Simulation summary

[r²SCAN] amorphous indium gallium zinc oxide with an atomic ratio of In:Ga:Zn = 1:3:2, O atom (bonded to 2 Ga and 1 Zn; 3.93 Å from the defect) at an O vacancy holding one H (charge -1; as H on metal; the missing O was bonded to 2 Ga and 1 Zn; nearest metals Ga at 1.6 Å, Zn at 1.7 Å, Ga at 1.9 Å, Ga at 2.9 Å and Zn at 3.4 Å) (remark: not checked against measurements; a learned potential made the glass; it may ionize in a larger cell; metals trap two of the electrons, and in HSE06 such forms are almost never as stable as charge +1; without the cell's charged background, about 0.2 eV higher per unit of positive charge; with the core hole its sign may differ): initial-state chemical shift of the O 1s binding energy from its mean in the defect-free film = 0.49 eV, ΔEB(O 1s, initial state) with respect to the same site in the defect-free cell = 0.00 eV
[r²SCAN] amorphous oxide of In and Ga in the atomic ratio 1:5, O atom (bonded to 1 In and 2 Ga; 2.85 Å from the defect) at interstitial H (charge -1; as a hydroxyl; nearest metals Ga at 2.5 Å, Ga at 2.6 Å, Ga at 2.8 Å, Ga at 3.0 Å and Ga at 3.2 Å) (remark: not checked against measurements; a learned potential made the glass; metals trap two of the electrons, and in HSE06 such forms are almost never as stable as charge +1; includes a lasting rearrangement of the glass; without the cell's charged background, about 0.2 eV higher per unit of positive charge; with the core hole its sign may differ): initial-state chemical shift of the O 1s binding energy from its mean in the defect-free film = -0.12 eV, ΔEB(O 1s, initial state) with respect to the same site in the defect-free cell = 0.19 eV
[r²SCAN] amorphous indium gallium zinc oxide with an atomic ratio of In:Ga:Zn = 2:3:1, O atom (bonded to 2 Ga and 1 Zn; 3.53 Å from the defect) at interstitial H (charge -1; as H on metal; nearest metals Ga at 1.7 Å, Zn at 1.8 Å, Ga at 2.7 Å, Ga at 3.1 Å and In at 3.2 Å) (remark: not checked against measurements; a learned potential made the glass; usually not the lowest form at this charge; without the cell's charged background, about 0.2 eV higher per unit of positive charge; with the core hole its sign may differ): initial-state chemical shift of the O 1s binding energy from its mean in the defect-free film = -0.09 eV, ΔEB(O 1s, initial state) with respect to the same site in the defect-free cell = 0.09 eV
[r²SCAN] amorphous oxide of In and Zn in the atomic ratio 5:1, O atom (bonded to 3 In; to 4 In without the defect; 3.34 Å from the defect) at interstitial H (charge -1; as a hydroxyl; nearest metals Zn at 2.4 Å, In at 2.6 Å, In at 2.9 Å, In at 3.0 Å and In at 3.0 Å) (remark: not checked against measurements; a learned potential made the glass; the structure isn't a minimum in HSE06; it may ionize in a larger cell; metals trap two of the electrons, and in HSE06 such forms are almost never as stable as charge +1; includes a lasting rearrangement of the glass; without the cell's charged background, about 0.2 eV higher per unit of positive charge; with the core hole its sign may differ): initial-state chemical shift of the O 1s binding energy from its mean in the defect-free film = -0.08 eV, ΔEB(O 1s, initial state) with respect to the same site in the defect-free cell = 0.06 eV
[r²SCAN] amorphous In-Ga-Zn oxide (In:Ga:Zn = 1:2:1), O atom (neighbours Ga at 1.81 Å (which has 4 O), In at 2.07 Å (4 O), In at 2.42 Å (6 O); 2.03 Å from the defect) at an O vacancy (charge +2; the missing O was bonded to 1 In and 2 Ga; nearest metals Ga at 2.0 Å, In at 2.4 Å, Ga at 3.0 Å, Ga at 3.1 Å and Ga at 3.2 Å) (remark: not checked against measurements; a learned potential made the glass; without the cell's charged background, about 0.2 eV higher per unit of positive charge; with the core hole its sign may differ): initial-state chemical shift of the O 1s binding energy from its mean in the defect-free film = -0.18 eV, ΔEB(O 1s, initial state) with respect to the same site in the defect-free cell = 0.74 eV
[r²SCAN] amorphous oxide of In and Ga in the atomic ratio 1:2, O atom (neighbours In at 2.08 Å (which has 5 O), In at 2.09 Å (5 O), In at 2.15 Å (5 O)), undefected host, quenched structure no. 3 (remark: not checked against measurements; a learned potential made the glass): initial-state chemical shift of the O 1s binding energy from its mean in the defect-free film = -0.41 eV
[r²SCAN] amorphous indium gallium zinc oxide with an atomic ratio of In:Ga:Zn = 5:1:6, O atom (bonded to 2 In and 2 Zn; 3.00 Å from the defect) at interstitial H (charge -1; as H on metal; nearest metals Zn at 1.7 Å, Zn at 1.8 Å, Zn at 2.9 Å, Zn at 2.9 Å and In at 3.1 Å) (remark: not checked against measurements; a learned potential made the glass; usually not the lowest form at this charge; without the cell's charged background, about 0.2 eV higher per unit of positive charge; with the core hole its sign may differ): initial-state chemical shift of the O 1s binding energy from its mean in the defect-free film = -0.07 eV, ΔEB(O 1s, initial state) with respect to the same site in the defect-free cell = -0.12 eV
[r²SCAN] amorphous In-Zn oxide (In:Zn = 2:1), O atom (bonded to 4 In; 3.02 Å from the defect) at interstitial H (charge -1; as H on metal; nearest metals Zn at 1.6 Å, Zn at 1.7 Å, In at 2.9 Å, In at 3.3 Å and Zn at 3.6 Å) (remark: not checked against measurements; a learned potential made the glass; usually not the lowest form at this charge; includes a lasting rearrangement of the glass; without the cell's charged background, about 0.2 eV higher per unit of positive charge; with the core hole its sign may differ): initial-state chemical shift of the O 1s binding energy from its mean in the defect-free film = -0.15 eV, ΔEB(O 1s, initial state) with respect to the same site in the defect-free cell = 0.10 eV
[r²SCAN] amorphous InGaZnO4 (cooled at 3 K/ps), O atom (of a hydroxyl; neighbours Zn at 2.00 Å (which has 3 O), In at 2.08 Å (6 O); H at 0.967 Å; 0.97 Å from the defect) at interstitial H (charge -1; as a hydroxyl; nearest metals Zn at 2.5 Å, In at 2.5 Å, Zn at 2.5 Å, In at 2.6 Å and Zn at 2.6 Å) (remark: not checked against measurements; a learned potential made the glass; it may ionize in a larger cell; metals trap two of the electrons, and in HSE06 such forms are almost never as stable as charge +1; includes a lasting rearrangement of the glass; without the cell's charged background, about 0.2 eV higher per unit of positive charge; with the core hole its sign may differ): initial-state chemical shift of the O 1s binding energy from its mean in the defect-free film = 0.03 eV, ΔEB(O 1s, initial state) with respect to the same site in the defect-free cell = -0.24 eV
[r²SCAN] amorphous In-Ga-Zn oxide (In:Ga:Zn = 1:3:6), O atom (bonded to 1 In and 3 Zn; 2.76 Å from the defect) at interstitial H (charge +1; as a hydroxyl; nearest metals Zn at 2.4 Å, Zn at 2.4 Å, Zn at 2.5 Å, In at 2.8 Å and Ga at 2.8 Å) (remark: not checked against measurements; a learned potential made the glass; includes a lasting rearrangement of the glass; without the cell's charged background, about 0.2 eV higher per unit of positive charge; with the core hole its sign may differ): initial-state chemical shift of the O 1s binding energy from its mean in the defect-free film = 0.09 eV, ΔEB(O 1s, initial state) with respect to the same site in the defect-free cell = 0.39 eV
[r²SCAN] amorphous Ga-Zn oxide (Ga:Zn = 2:1), O atom (bonded to 1 Ga and 2 Zn; 2.74 Å from the defect) at an O vacancy with one H 4.1 Å away (charge -1; as H on metal; the missing O was bonded to 2 Ga and 1 Zn; the metals nearest to the vacant site are Zn at 1.3 Å, Ga at 1.4 Å, Ga at 2.5 Å, Ga at 3.3 Å and Ga at 3.7 Å) (remark: not checked against measurements; a learned potential made the glass; metals trap two of the electrons; includes a lasting rearrangement of the glass; without the cell's charged background, about 0.2 eV higher per unit of positive charge; with the core hole its sign may differ): initial-state chemical shift of the O 1s binding energy from its mean in the defect-free film = -0.56 eV, ΔEB(O 1s, initial state) with respect to the same site in the defect-free cell = 0.07 eV
[r²SCAN] amorphous oxide of In and Ga in the atomic ratio 1:1, O atom (bonded to 2 In and 1 Ga; 3.68 Å from the defect) at an O vacancy (charge 0; the missing O was bonded to 1 In and 2 Ga; nearest metals In at 1.5 Å, Ga at 1.8 Å, Ga at 2.5 Å, Ga at 3.0 Å and Ga at 3.6 Å) (remark: not checked against measurements; a learned potential made the glass; with the core hole its sign may differ): initial-state chemical shift of the O 1s binding energy from its mean in the defect-free film = 0.14 eV, ΔEB(O 1s, initial state) with respect to the same site in the defect-free cell = 0.23 eV
[r²SCAN] amorphous oxide of Ga and Zn in the atomic ratio 1:1, O atom (bonded to 2 Ga and 2 Zn; 3.86 Å from the defect) at interstitial H (charge +1; as a hydroxyl; nearest metals Ga at 2.3 Å, Ga at 2.3 Å, Zn at 2.4 Å, Ga at 2.7 Å and Zn at 3.0 Å) (remark: not checked against measurements; a learned potential made the glass; includes a lasting rearrangement of the glass; without the cell's charged background, about 0.2 eV higher per unit of positive charge; with the core hole its sign may differ): initial-state chemical shift of the O 1s binding energy from its mean in the defect-free film = 0.30 eV, ΔEB(O 1s, initial state) with respect to the same site in the defect-free cell = 0.47 eV
[r²SCAN] amorphous indium gallium zinc oxide with an atomic ratio of In:Ga:Zn = 2:1:2, O atom (bonded to 2 In, 1 Ga and 1 Zn; 3.51 Å from the defect) at interstitial H (charge -1; as a hydroxyl; nearest metals Zn at 2.5 Å, In at 2.8 Å, In at 3.0 Å, In at 3.1 Å and Zn at 3.2 Å) (remark: not checked against measurements; a learned potential made the glass; metals trap two of the electrons, and in HSE06 such forms are almost never as stable as charge +1; without the cell's charged background, about 0.2 eV higher per unit of positive charge; with the core hole its sign may differ): initial-state chemical shift of the O 1s binding energy from its mean in the defect-free film = -0.15 eV, ΔEB(O 1s, initial state) with respect to the same site in the defect-free cell = 0.08 eV
[r²SCAN] amorphous oxide of In and Ga in the atomic ratio 3:1, O atom (bonded to 2 In and 1 Ga; 2.44 Å from the defect) (the lower in shift of 2 such) at interstitial H (charge -1; as H on metal; nearest metals In at 2.0 Å, In at 2.1 Å, In at 2.1 Å, In at 2.4 Å and In at 4.0 Å) (remark: not checked against measurements; a learned potential made the glass; usually not the lowest form at this charge; without the cell's charged background, about 0.2 eV higher per unit of positive charge; with the core hole its sign may differ): initial-state chemical shift of the O 1s binding energy from its mean in the defect-free film = -0.47 eV, ΔEB(O 1s, initial state) with respect to the same site in the defect-free cell = -0.16 eV
[r²SCAN] amorphous oxide of Ga and Zn in the atomic ratio 1:5, O atom (bonded to 4 Zn; 3.64 Å from the defect) at an O vacancy (charge +2; the missing O was bonded to 1 Ga and 2 Zn; nearest metals Ga at 2.4 Å, Zn at 2.7 Å, Zn at 2.7 Å, Zn at 2.7 Å and Zn at 2.8 Å) (remark: not checked against measurements; a learned potential made the glass; without the cell's charged background, about 0.2 eV higher per unit of positive charge; with the core hole its sign may differ): initial-state chemical shift of the O 1s binding energy from its mean in the defect-free film = -0.13 eV, ΔEB(O 1s, initial state) with respect to the same site in the defect-free cell = -0.29 eV